monoclinic RhCrV$_2$Ta$_2$ (Cm) / optB88-vdW / calculated electronic band gap: 0.00 eV
V5Mo3 (P4/mmm) / r2SCAN / calculated electronic band gap: 0.00 eV
monoclinic Al$_4$CuIr$_3$ (P2/m) / M06-SX / calculated electronic band gap: 0.00 eV
antifluorite Rb$_2$O (Fm-3m), under an applied pressure of 0.5 GPa / TASK / calculated electronic band gap: 3.93 eV
orthorhombic Li$_2$RbBrCl$_2$ (Immm), ε_[010] = -0.8%, uniaxial / N12-SX / calculated electronic band gap: 6.16 eV
cubic Zn$_7$Ta (Fm-3m) / PBEsol / calculated electronic band gap: 0.00 eV
orthorhombic PdFe$_5$Pt$_2$ (Imm2) / HISS / calculated electronic band gap: 0.00 eV
rhombohedral Mo$_3$Se$_4$ (R-3m), lattice fixed to that of Bi$_3$Se$_4$ / HSE06 / calculated electronic band gap: 0.00 eV [measured: unstrained Mo3Se4 (Chevrel phase, R-3): band gap = 0 eV (a metal, no gap)]
MgZrGa6 (C2/m), P4/mmm order / PBEsol / calculated electronic band gap: 0.00 eV
bcc SF6 (Im-3m) / rev-vdW-DF2 / calculated electronic band gap: 5.87 eV
tetragonal ZrHfO$_4$ (I4$_1$/a), +0.5% equibiaxial strain in (001) / LDA / calculated electronic band gap: 4.10 eV
tetragonal Au$_2$Mg$_2$Ba (I4/mmm) / HSE03 / calculated electronic band gap: 0.00 eV
tetragonal Nb$_5$Ba$_2$O$_9$ (P4/mmm), +2.25% equibiaxial strain in (100) / r2SCAN+D3(BJ)+SOC / calculated electronic band gap: 0.00 eV
orthorhombic Pd$_5$Re (Cmmm), under biaxial strain of +2.4% in the (001) plane, other dimensions fixed / r2SCAN+SOC / calculated electronic band gap: 0.00 eV
monoclinic SnCaCl$_4$ (C2/m) / rev-vdW-DF2 / calculated electronic band gap: 2.93 eV
MgCo2BiO6 (R3), -2% biaxial strain in the (0001) plane / PBEsol / calculated electronic band gap: 0.00 eV
CuHg2AlSe4 (I-42m) / evGW0@r2SCAN / calculated electronic band gap: 0.45 eV
cubic Ru$_{21}$B$_6$Sn$_2$ (Fm-3m), lattice fixed to that of Co$_{21}$B$_6$Sn$_2$ / r2SCAN / calculated electronic band gap: 0.00 eV
rhombohedral SnS$_2$ (R-3m), ε_[1-100] = -1.2%, uniaxial / r2SCAN+D3(BJ) / calculated electronic band gap: 1.34 eV [measured: SnS2 (P-3m1): band gap = 2.28 eV (single crystal, p-type, halogen-free vapor transport, 5% excess sulfur)]
tetragonal Ni$_2$Ba$_3$O$_6$ (I4/mmm), under biaxial strain of -2.4% in the (100) plane, other dimensions fixed / PBEsol+DMFT / calculated electronic band gap: 0.00 eV
tetragonal Zr$_4$Sr$_3$BaO$_{12}$ (P-42m) / TASK / calculated electronic band gap: 4.80 eV
orthorhombic CuAgCo$_4$ (Amm2) / BLYP / calculated electronic band gap: 0.00 eV
Zn4SiGe3O12 (Cm) / GW (G0W0@PBEsol) / calculated electronic band gap: 5.19 eV
tetragonal AlIr$_6$Zr (P4/mmm) / HSE06 / calculated electronic band gap: 0.00 eV
monoclinic Pt$_3$SSe$_3$Te$_2$ (Cm) / HISS / calculated electronic band gap: 0.00 eV
C7H9NO2S (P1), +1.5% biaxial strain in the (100) plane, other dimensions held / revM11 / calculated electronic band gap: 10.46 eV
monoclinic Zr$_2$V$_2$Se$_7$Te (Pm), lattice fixed to that of Hf$_2$Zr$_2$Se$_7$Te / r2SCAN+D3(BJ) / calculated electronic band gap: 0.00 eV
orthorhombic Ga$_5$Co$_2$Ba (Immm) / PBEsol+DMFT / calculated electronic band gap: 0.00 eV
rhombohedral CuSbS$_2$ (R3m) / mBJ / calculated electronic band gap: 0.99 eV [measured: CuSbS2 (phase not stated): band gap = 1.55 eV (300 K, indirect, optical absorption)]
orthorhombic Bi$_4$Cu$_2$Ba (Cmmm) / TM / calculated electronic band gap: 0.00 eV
Na4HgP2 (R-3m), -0.75% uniaxial strain along [0001] / HSE06@PBE / calculated electronic band gap: 1.60 eV
monoclinic NiHfSi$_3$ (P2/m) / HSE06 / calculated electronic band gap: 0.00 eV